LaMnN2 in P1 by r2SCAN -> V/N 15 Å3/atom
Ac3CeK4S8 in R-3m by r²SCAN+rVV10 -> V/N 30 Å3/atom